Computed values

DFT-r2SCAN gives Ca₂Pd₄CuAs₃ [No. 115] an imaginary part of the dielectric constant due to interband transitions at 0.5 eV of 53, an imaginary part of the dielectric constant due to interband transitions at 0.75 eV of 30, an imaginary part of the dielectric constant due to interband transitions at 1 eV of 24, an imaginary part of the dielectric constant due to interband transitions at 1.25 eV of 20, an imaginary part of the dielectric constant due to interband transitions at 1.5 eV of 16 and an imaginary part of the dielectric constant due to interband transitions at 2 eV of 13.
DFT-r2SCAN predicts that VFe4 [I4/m] has an imaginary part of the dielectric constant due to interband transitions at 0.5 eV of 47, an imaginary part of the dielectric constant due to interband transitions at 0.75 eV of 48, an imaginary part of the dielectric constant due to interband transitions at 1 eV of 40, an imaginary part of the dielectric constant due to interband transitions at 1.25 eV of 27, an imaginary part of the dielectric constant due to interband transitions at 1.5 eV of 24 and an imaginary part of the dielectric constant due to interband transitions at 2 eV of 23.
DFT-r2SCAN predicts that PdAu2Al6 [Immm] has an imaginary part of the dielectric constant due to interband transitions at 0.5 eV of 50, an imaginary part of the dielectric constant due to interband transitions at 0.75 eV of 18, an imaginary part of the dielectric constant due to interband transitions at 1 eV of 7.7, an imaginary part of the dielectric constant due to interband transitions at 1.25 eV of 4.1, an imaginary part of the dielectric constant due to interband transitions at 1.5 eV of 2.6 and an imaginary part of the dielectric constant due to interband transitions at 2 eV of 1.4.
DFT-r2SCAN predicts that TiCoAl₂ [No. 123] has an imaginary part of the dielectric constant due to interband transitions at 3 eV of 14 and an imaginary part of the dielectric constant due to interband transitions at 5 eV of 8.4.
DFT-r2SCAN gives Hf₂CrCo₃ [No. 166] an imaginary part of the dielectric constant due to interband transitions at 0.5 eV of 67, an imaginary part of the dielectric constant due to interband transitions at 0.75 eV of 50, an imaginary part of the dielectric constant due to interband transitions at 1 eV of 42, an imaginary part of the dielectric constant due to interband transitions at 1.25 eV of 35, an imaginary part of the dielectric constant due to interband transitions at 1.5 eV of 33 and an imaginary part of the dielectric constant due to interband transitions at 2 eV of 31.
DFT-r2SCAN predicts that NbTcP [No. 62] has an imaginary part of the dielectric constant due to interband transitions at 0.5 eV of 60, an imaginary part of the dielectric constant due to interband transitions at 0.75 eV of 49, an imaginary part of the dielectric constant due to interband transitions at 1 eV of 51, an imaginary part of the dielectric constant due to interband transitions at 1.25 eV of 42, an imaginary part of the dielectric constant due to interband transitions at 1.5 eV of 29 and an imaginary part of the dielectric constant due to interband transitions at 2 eV of 27.
DFT-r2SCAN predicts that TiMnPt2 [P4/mmm] has an imaginary part of the dielectric constant due to interband transitions at 3 eV of 18 and an imaginary part of the dielectric constant due to interband transitions at 5 eV of 8.9.
DFT-r2SCAN predicts that La₂RuZn₁₆ [No. 160] has an imaginary part of the dielectric constant due to interband transitions at 3 eV of 13 and an imaginary part of the dielectric constant due to interband transitions at 5 eV of 8.8.
DFT-r2SCAN predicts that Ti₂NbRh [No. 123] has an imaginary part of the dielectric constant due to interband transitions at 0.5 eV of 82, an imaginary part of the dielectric constant due to interband transitions at 0.75 eV of 65, an imaginary part of the dielectric constant due to interband transitions at 1 eV of 61, an imaginary part of the dielectric constant due to interband transitions at 1.25 eV of 42, an imaginary part of the dielectric constant due to interband transitions at 1.5 eV of 29 and an imaginary part of the dielectric constant due to interband transitions at 2 eV of 21.
DFT-r2SCAN predicts that Sr2Pd3AgGa4 [P-4m2] has an imaginary part of the dielectric constant due to interband transitions at 3 eV of 4.0 and an imaginary part of the dielectric constant due to interband transitions at 5 eV of 4.4.
DFT-r2SCAN predicts that Sc₂ZrB₆ [No. 191] has an imaginary part of the dielectric constant due to interband transitions at 3 eV of 13 and an imaginary part of the dielectric constant due to interband transitions at 5 eV of 7.5.
DFT-r2SCAN gives Mn₃Co [No. 123] an imaginary part of the dielectric constant due to interband transitions at 3 eV of 21 and an imaginary part of the dielectric constant due to interband transitions at 5 eV of 7.4.
DFT-r2SCAN gives Y₂RhIr₃Ge₄ [No. 115] an imaginary part of the dielectric constant due to interband transitions at 0.5 eV of 42, an imaginary part of the dielectric constant due to interband transitions at 0.75 eV of 36, an imaginary part of the dielectric constant due to interband transitions at 1 eV of 42, an imaginary part of the dielectric constant due to interband transitions at 1.25 eV of 35, an imaginary part of the dielectric constant due to interband transitions at 1.5 eV of 25 and an imaginary part of the dielectric constant due to interband transitions at 2 eV of 16.
DFT-r2SCAN predicts that Y₆Ag₅Ge [No. 65] has an imaginary part of the dielectric constant due to interband transitions at 3 eV of 8.7 and an imaginary part of the dielectric constant due to interband transitions at 5 eV of 5.2.
DFT-r2SCAN gives Y₃Ni₂Zn [No. 123] an imaginary part of the dielectric constant due to interband transitions at 3 eV of 9.4 and an imaginary part of the dielectric constant due to interband transitions at 5 eV of 9.5.
DFT-r2SCAN predicts that HfZr₂ [No. 63] has an imaginary part of the dielectric constant due to interband transitions at 0.5 eV of 29, an imaginary part of the dielectric constant due to interband transitions at 0.75 eV of 52, an imaginary part of the dielectric constant due to interband transitions at 1 eV of 42, an imaginary part of the dielectric constant due to interband transitions at 1.25 eV of 34, an imaginary part of the dielectric constant due to interband transitions at 1.5 eV of 35 and an imaginary part of the dielectric constant due to interband transitions at 2 eV of 29.
DFT-r2SCAN predicts that Hf₃IrAl₃Ge₂ [No. 189] has an imaginary part of the dielectric constant due to interband transitions at 0.5 eV of 45, an imaginary part of the dielectric constant due to interband transitions at 0.75 eV of 39, an imaginary part of the dielectric constant due to interband transitions at 1 eV of 23, an imaginary part of the dielectric constant due to interband transitions at 1.25 eV of 16, an imaginary part of the dielectric constant due to interband transitions at 1.5 eV of 20 and an imaginary part of the dielectric constant due to interband transitions at 2 eV of 26.
DFT-r2SCAN predicts that Fe4Rh3 [I4/mmm] has an imaginary part of the dielectric constant due to interband transitions at 3 eV of 19 and an imaginary part of the dielectric constant due to interband transitions at 5 eV of 6.9.
r²SCAN+rVV10 predicts that LaMo₆Te₈ [No. 148] has an imaginary part of the dielectric constant due to interband transitions at 0.5 eV of 8.1, an imaginary part of the dielectric constant due to interband transitions at 0.75 eV of 4.7, an imaginary part of the dielectric constant due to interband transitions at 1 eV of 6.4, an imaginary part of the dielectric constant due to interband transitions at 1.25 eV of 7.3, an imaginary part of the dielectric constant due to interband transitions at 1.5 eV of 8.2 and an imaginary part of the dielectric constant due to interband transitions at 2 eV of 12.
DFT-r2SCAN predicts that LiAg₃Cl₆ [No. 65] has an imaginary part of the dielectric constant due to interband transitions at 3 eV of 0.81 and an imaginary part of the dielectric constant due to interband transitions at 5 eV of 1.4.
DFT-r2SCAN predicts that CaAg₂Sb₂ [No. 63] has an imaginary part of the dielectric constant due to interband transitions at 3 eV of 9.5 and an imaginary part of the dielectric constant due to interband transitions at 5 eV of 5.5.
DFT-r2SCAN predicts that Pd₃Zn₂Si [No. 65] has an imaginary part of the dielectric constant due to interband transitions at 0.5 eV of 51, an imaginary part of the dielectric constant due to interband transitions at 0.75 eV of 45, an imaginary part of the dielectric constant due to interband transitions at 1 eV of 19, an imaginary part of the dielectric constant due to interband transitions at 1.25 eV of 8.9, an imaginary part of the dielectric constant due to interband transitions at 1.5 eV of 5.3 and an imaginary part of the dielectric constant due to interband transitions at 2 eV of 4.2.
DFT-r2SCAN gives Sr₃In₂GeSi [No. 44] an imaginary part of the dielectric constant due to interband transitions at 0.5 eV of 6.2, an imaginary part of the dielectric constant due to interband transitions at 0.75 eV of 7.6, an imaginary part of the dielectric constant due to interband transitions at 1 eV of 11, an imaginary part of the dielectric constant due to interband transitions at 1.25 eV of 11, an imaginary part of the dielectric constant due to interband transitions at 1.5 eV of 12 and an imaginary part of the dielectric constant due to interband transitions at 2 eV of 13.
DFT-r2SCAN gives ZrSb [P213] an imaginary part of the dielectric constant due to interband transitions at 0.5 eV of 22, an imaginary part of the dielectric constant due to interband transitions at 0.75 eV of 15, an imaginary part of the dielectric constant due to interband transitions at 1 eV of 17, an imaginary part of the dielectric constant due to interband transitions at 1.25 eV of 19, an imaginary part of the dielectric constant due to interband transitions at 1.5 eV of 19 and an imaginary part of the dielectric constant due to interband transitions at 2 eV of 17.
DFT-r2SCAN predicts that Sc₃Ag₂Zn₉ [No. 71] has an imaginary part of the dielectric constant due to interband transitions at 3 eV of 9.6 and an imaginary part of the dielectric constant due to interband transitions at 5 eV of 8.2.
DFT-r2SCAN predicts that V₄Pt₂CN [No. 164] has an imaginary part of the dielectric constant due to interband transitions at 0.5 eV of 82, an imaginary part of the dielectric constant due to interband transitions at 0.75 eV of 51, an imaginary part of the dielectric constant due to interband transitions at 1 eV of 45, an imaginary part of the dielectric constant due to interband transitions at 1.25 eV of 37, an imaginary part of the dielectric constant due to interband transitions at 1.5 eV of 35 and an imaginary part of the dielectric constant due to interband transitions at 2 eV of 38.
DFT-r2SCAN predicts that SrAu2Zn9 [I41/amd] has an imaginary part of the dielectric constant due to interband transitions at 0.5 eV of 104, an imaginary part of the dielectric constant due to interband transitions at 0.75 eV of 63, an imaginary part of the dielectric constant due to interband transitions at 1 eV of 43, an imaginary part of the dielectric constant due to interband transitions at 1.25 eV of 38, an imaginary part of the dielectric constant due to interband transitions at 1.5 eV of 43 and an imaginary part of the dielectric constant due to interband transitions at 2 eV of 26.
DFT-r2SCAN predicts that La₃Rh₄Ge₂ [No. 12] has an imaginary part of the dielectric constant due to interband transitions at 3 eV of 14 and an imaginary part of the dielectric constant due to interband transitions at 5 eV of 7.3.
DFT-r2SCAN predicts that L10 Ni₂FeGa [No. 139] has an imaginary part of the dielectric constant due to interband transitions at 0.5 eV of 23, an imaginary part of the dielectric constant due to interband transitions at 0.75 eV of 17, an imaginary part of the dielectric constant due to interband transitions at 1 eV of 11, an imaginary part of the dielectric constant due to interband transitions at 1.25 eV of 9.9, an imaginary part of the dielectric constant due to interband transitions at 1.5 eV of 11 and an imaginary part of the dielectric constant due to interband transitions at 2 eV of 22.
DFT-r2SCAN predicts that LuCoGe₂ [No. 63] has an imaginary part of the dielectric constant due to interband transitions at 0.5 eV of 40, an imaginary part of the dielectric constant due to interband transitions at 0.75 eV of 28, an imaginary part of the dielectric constant due to interband transitions at 1 eV of 19, an imaginary part of the dielectric constant due to interband transitions at 1.25 eV of 16, an imaginary part of the dielectric constant due to interband transitions at 1.5 eV of 16 and an imaginary part of the dielectric constant due to interband transitions at 2 eV of 11.
DFT-r2SCAN gives Ag3Zr3S8 [R-3m] an imaginary part of the dielectric constant due to interband transitions at 3 eV of 9.1 and an imaginary part of the dielectric constant due to interband transitions at 5 eV of 5.6.
DFT-r2SCAN predicts that ErPd₂Si [No. 62] has an imaginary part of the dielectric constant due to interband transitions at 3 eV of 11 and an imaginary part of the dielectric constant due to interband transitions at 5 eV of 7.0.